Computed values

Crystal; Space group; Functional; Heat of formation [eV atom⁻¹]
orthorhombic LaNbN2; Pnma, No. 62; r²SCAN; -1.46